First-principles data

Q: What does harmonic transition-state theory on rev-vdW-DF2 give for the reaction Mo((CH3)3CN)2(N(CH3)2)2* → Mo(CH3C(CH2)(CH3)N)((CH3)3CN)(N(CH3)2)2* + H* on Mo(110) precovered with 9.1 O per nm² (surface cell area 1.75 nm²) (remark: this method missed its lab check on clean surfaces' barriers; may be too fast, as any rise to the separated fragments isn't counted)?
A: The log10 of the reactive sticking probability at 300 °C, assuming no blocking by the layer is 0.0.

Task: estimate the HSE06-D3(BJ)//r²SCAN+rVV10 with a ωB97M-V cluster correction result for the etch step (*O)3SiBr + H2O(g) → (*O)2SiBr(OH) + *OH (H2O breaking the Si-O back bond) on α-cristobalite SiO2(101) slab terminated by 4.9 single Si–OH groups per nm² of surface (1.63 nm² surface cell) (remark: r2SCAN+rVV10 missed its lab check on barriers; a lower path may exist).
Answer: E_act (adsorbed reactants → TS) 1.95 eV, transition-state energy relative to the separated reactants 1.35 eV and reverse activation energy 0.28 eV

Q: What does DD-PBE0 on HSE06 geometries give for copper replacing germanium (CuGe) in rutile germanium dioxide in #136 (charge -1, spin 1, about D2h symmetry, nucleus: Cu with 6 O at 1.94 to 1.96 Å, part of the defect and with the most spin) (remark: transition-metal guests' couplings missed their lab check; the orbital term is left out, and may be large)?
A: The dipolar ⁶³Cu hyperfine coupling A_dip (A∥ = A_iso + 2A_dip) is -14.9 MHz.

Task: estimate the r²SCAN+rVV10 result for wurtzite-structure ZnO with 33.3% of its cation sites occupied by Be (relaxed lattice parameters and positions (zero stress), one Zn32Be16O48 SQS, no configurational averaging).
Answer: Zn effective coordination number 4.0, mean bond length around Zn 1.955 Å, Be effective coordination number 3.8, mean bond length around Be 1.676 Å, O effective coordination number 3.3 and mean bond length around O 1.803 Å

Task: estimate the ωB97M-V/SMD//B3LYP-D4 result for the aqueous reaction H3PO4 + GeF(OH)2(OSiH3) → P(O)(OH)2(OGeF(OH)2) + SiH3(OH) (undissociated molecules at 1 mol/L in pure water, no explicit solvent) (remark: checked against only a few measurements).
Answer: Gibbs free energy of reaction at 25 °C 7.7 kJ mol⁻¹ and electronic energy of reaction 0.4 kJ mol⁻¹

Q: What does HSE06 on r²SCAN geometries give for an In atom (bonded to 5 O; to 6 O without the defect; 2.51 Å from the defect) at an O vacancy holding one H (charge +1; as H on metal; the missing O was bonded to 3 In; nearest metals In at 2.0 Å, In at 2.5 Å, Zn at 2.8 Å, In at 2.9 Å and In at 3.3 Å) in a-InGaZnO (In:Ga:Zn = 4:2:3) (remark: such values missed their lab check, which had only other elements; a learned potential made the glass)?
A: The ¹¹⁵In NMR quadrupolar coupling parameter C_Q is 305 MHz.

Q: What does RPBE + dilute-defect thermodynamics give for a titanium antisite on the aluminum site (TiAl) in Al2 Ti1 in #65 (the 4j Al site, with the a axis shorter than b) (remark: not checked against measurements)?
A: The low-temperature effective formation energy at exact stoichiometry is 1.24 eV.

Q: What does r²SCAN-D4//ωB97X-D3(BJ) give for gaseous BFCl (name: chlorofluoroboron) (remark: not checked against measurements)?
A: The IE_v is 9.62 eV, the vertical EA is 0.49 eV, the electron affinity (adiabatic) is 1.11 eV and the vertical detachment energy (VDE) of the anion is 2.03 eV.

Task: estimate the RPBE//rev-vdW-DF2 result for the reaction CCHCHO* + O* → CCHCO* + OH* on Ir(111).
Answer: activation barrier with respect to the separately adsorbed reactants 1.72 eV

Task: estimate the r²SCAN + harmonic transition-state theory result for a near-interface Si dangling bond with one Si–Si and two Si–O back bonds in a stack of SiO2 on Si0.75Ge0.25(110) coherently strained to Si (1.4 Å into the amorphous SiO2 from interface 1, total charge 0, reaction: Si• + HF → Si-F + H) (remark: one path at one site in one model; only H's modes are counted, with one too many at the saddle; no tunnelling; not checked against measurements).
Answer: forward H/D kinetic isotope effect at 125 °C 2.3, forward H/D kinetic isotope effect at 400 °C 1.5, H/D KIE for the reverse step at 125 °C 0.6 and H/D KIE for the reverse step at 400 °C 0.8

Task: estimate the rev-vdW-DF2 result for Pt_2 cluster adsorbed on a freestanding MoS2 monolayer with a top-side S vacancy concentration of 1/16 (most stable structure located, not reacted with the substrate) (remark: the same calculation in r2SCAN+rVV10 missed its lab check; each separated part has a vacancy of its own; a much lower form may have been missed; the flat form isn't level).
Answer: energy gain per atom on clustering of isolated adatoms (positive if clustering is favorable) -1.15 eV and dissociation energy for loss of one atom as an isolated adatom -2.29 eV

Task: estimate the PBEsol result for wurtzite-structure ZnO with 16.7% of its cation sites occupied by Be (cell relaxed to zero stress, single Zn40Be8O48 SQS, lowest-energy polarization inversion path found with no imposed uniformity, 48 f.u.) (remark: not checked against measurements).
Answer: switching barrier Eb 51.2 meV per formula unit

Task: estimate the r²SCAN+rVV10 result for a freestanding GaN thin film with (11-20) orientation and 10 cation layers derived from the wurtzite structure (P63mc) (εxx = εyy = +2%, clean slab) (remark: this method missed its lab check).
Answer: cation interlayer relaxation Δd_1,2 vs. bulk (counted from the surface inward, top and bottom averaged) -17.9 %, cation interlayer relaxation Δd_2,3 vs. bulk (counted from the surface inward, top and bottom averaged) 4.5 %, cation interlayer relaxation Δd_3,4 vs. bulk (counted from the surface inward, top and bottom averaged) -1.3 %, cation interlayer relaxation Δd_4,5 vs. bulk (counted from the surface inward, top and bottom averaged) 0.3 % and cation interlayer relaxation Δd_5,6 vs. bulk (counted from the surface inward, top and bottom averaged) -0.2 %

Q: What does HSE06 give for indium replacing hafnium next to an oxygen vacancy (InHf–VO) in baddeleyite-type hafnium oxide (charge +2, spin 1/2, on the O site with 3 Hf at a mean 2.08 Å, about C1 symmetry, nucleus: Hf with 7 O at 2.04 to 2.26 Å, 4.56 Å from the atom with the most spin)?
A: The N↑ − N↓ in the atom's Voronoi cell is 0.002 electrons, the net p-electron spin within the atom's projector augmented-wave sphere is 0.001 electrons and the integrated d spin density inside the atomic PAW sphere is 0.001 electrons.

Q: What does DD-PBE0 on r²SCAN geometries give for an interstitial Ru atom in organosilicate glass (SiCOH) with CH3:Si = 1:1 (mean over the most stable site of each cell) (remark: not checked against measurements; the glass is a bond-switching model; this method may prefer other sites)?
A: The (+/2+) defect level above the top of the valence band is 3.39 eV and the (0/+) defect level above the top of the valence band is 5.04 eV.

Task: estimate the ωB97X-D3(BJ) result for gaseous MoH2F4⁻ (doublet, anion of: tetrafluorodihydridomolybdenum).
Answer: widest F–Mo–H angle 138 deg and bond angle ∠(H–Mo–H) 58 deg

Q: What does PBE0-D3(BJ)//ωB97X-D3(BJ) give for dissociative electron attachment to gas-phase NiOCl yielding Cl⁻ and NiO (remark: not checked against measurements)?
A: The thermodynamic energy threshold E_thr at 0 K is 0.16 eV.

Task: estimate the HSE06 result for sodium replacing gallium (NaGa) in beta-gallium oxide (lowest-energy configuration for each charge state) (remark: not checked against measurements).
Answer: relaxation volume of the defect with charge 0 8.8 Å^3, strain derivative of the formation energy in charge state 0 under tensile biaxial strain in the (001) plane -124 meV/% and strain derivative of the defect formation energy under uniaxial tension along [100], charge state 0 29 meV/%

Task: estimate the DD-r²SCAN result for a substitutional gold impurity (AuSi) in silicon (net spin moment: 1 μB for charge 0, 0 μB for charge -1) (remark: the spin is unsure).
Answer: generalised configuration coordinate offset ΔQ between the 0 and -1 charge states 2.06 amu^½ Å and maximum atomic displacement between charge states 0 and -1 0.11 Å

Q: What does LDA give for perovskite-type LaAlO3 (epitaxial (001) film at 0% misfit strain, P-1 symmetry, apc ≤ bpc, single-domain state at 0 K, strain held fixed) (remark: not checked against measurements; its symmetry isn't settled)?
A: The smallest eigenvalue of the static dielectric tensor is 24.1, the second-largest principal static dielectric constant is 25.4 and the maximum static dielectric eigenvalue ε_max is 27.1.

Task: estimate the ωB97M-V//ωB97X-D3(BJ) result for the gas-phase dissociation Te(vinyl)Cl⁺ → Te(vinyl) + Cl⁺ (remark: not checked against measurements).
Answer: ΔE_diss(0 K) 7.36 eV

Task: estimate the HSE06 (partly with r²SCAN force constants) + T-matrix and Boltzmann transport result for an aluminum interstitial defect (Al_{i}) in gallium arsenide (q = +3, without phonon-carrier scattering) (remark: the same calculation in r2SCAN missed its lab check on dopants that give free carriers; the defect's scattering is probably a little low).
Answer: number density of defects degrading the 300 K lattice thermal conductivity by 10% 1.1e+19 per cm³ and number density of defects degrading the 300 K lattice thermal conductivity by 50% 1.8e+20 per cm³

Q: What does r²SCAN+rVV10 give for a C dangling bond (backed by three Si) near the interface of SiO2 on the polar faces of 4H-SiC (0.8 Å into the 4H-SiC from interface 2, the C face, (000-1), of 4H-SiC against SiO2, total charge 0, reaction: C• + H2O → C-OH + H) (remark: one path at one site in one model; the released atom ends up bonded, not free; an end point may not be fully relaxed; the path dips below its start; not checked against measurements)?
A: The barrier for the forward reaction is 2.88 eV and the EFS − EIS is 2.10 eV.

Q: What does r²SCAN+rVV10 give for the reaction AsH3(g) → AsH2* + H* (dissociative adsorption) at the two atoms of one dimer (bare Ge and bare Ge) on clean Si0.75Ge0.25(001)-(2×1) at the in-plane lattice constant of Si (−1.0% strain) (2.36 nm² surface cell) (remark: this method missed its lab check on barriers; one random arrangement of the alloy; the adsorbed state is at another site)?
A: The barrier height referenced to the adsorbed state is 0.85 eV.

Task: estimate the PBE0-D3(BJ)/SMD//B3LYP-D4 with 12 explicit outer waters result for the aqueous equilibrium [WO3(OH)]⁻ + H3PO4 + H2O ⇌ [WO2(HPO4)(OH)(H2O)2]⁻ (ligand, in any protonation state: phosphate) (remark: not checked against measurements, and ωB97M-V/SMD's mean absolute error on binding constants is 1.8 log units).
Answer: common logarithm of the reaction equilibrium constant at 25 °C 2.6

Q: What does r²SCAN ΔSCF on r²SCAN+rVV10 geometries give for a C atom (in C2H7AlN; bonded to 3 H and C) of the adsorbed product of the step N-AlEt2* + NH3 → N-AlEt(NH2)* + C2H6 (earlier: AlEt3 monomer binds at N-H and loses Et as C2H6) on AlN(10-10), with one NH2 on each top Al and one H on each top N (coverage 1.08 per nm²) (remark: not checked against measurements; the product may have lower forms)?
A: The C 1s CLS (zero at C attached to 3 H and C in gas-phase AlEt3) is -1.18 eV, the initial-state part of the C 1s shift (relative to C bonded to 3 H and C in gaseous AlEt3) is -0.14 eV and the final-state (screening) part of the C 1s shift (relative to C bonded to 3 H and C in gaseous AlEt3) is -1.04 eV.

Task: estimate the DD-PBE0 result for F on O's site in amorphous Ga-Zn oxide (Ga:Zn = 1:5) (remark: a learned potential made the glass; not checked against measurements).
Answer: std. dev. of ΔEr among sites (O vacancy filling, reactant ½F2, charge state 0 to +1, Fermi level at the CB minimum) 0.21 eV and std. dev. of ΔEr among sites (O vacancy filling, reactant ½F2, charge state +2 to +1, Fermi level at the CB minimum) 0.52 eV

Task: estimate the r²SCAN+rVV10 result for a surface Al atom (bonded to 6 Ru and 4 Al; level with the surface's top heavy atom; one of 8 alike) of bare RuAl(110).
Answer: length of the shortest aluminum–ruthenium bond 2.56 Å, maximum Al–Ru bond length 2.58 Å, length of the shortest aluminum–aluminum bond 2.96 Å and longest Al–Al bond length 2.98 Å

Task: estimate the r²SCAN+rVV10 result for Au(100) slab, initially bare, with Br surface coverage of 0.7 atoms per square nanometre (1.34 nm² surface cell).
Answer: avg. Bader partial charge, added Br on 2 Au -0.32 e and d_Br-Au (avg.), added Br bound to 2 Au 2.599 Å

Task: estimate the CCSD(T)//ωB97X-D3(BJ) result for the gas-phase dissociation Zn(nPr) → Zn + nPr (remark: not checked against measurements).
Answer: dissociation energy at 0 K 0.58 eV

Q: What does r2SCAN give for N on O's site in amorphous In-Ga-Zn oxide (In:Ga:Zn = 3:2:1) (charge 0, with N bonded to Ga at 1.92 Å, In at 2.14 Å, In at 2.16 Å) (remark: a learned potential made the glass)?
A: The Bader partial charge on that nitrogen is -1.13 e.

Task: estimate the scalar-relativistic LDA result for an isolated pair of neutral Ti and Cr atoms (lowest electronic state found, classical scattering by the repulsive part of the potential, by centre-of-mass energy) (remark: not checked against measurements).
Answer: σm at 100 eV 2.78 Å², σm at 300 eV 1.76 Å², σm at 1000 eV 0.975 Å² and σm at 3000 eV 0.476 Å²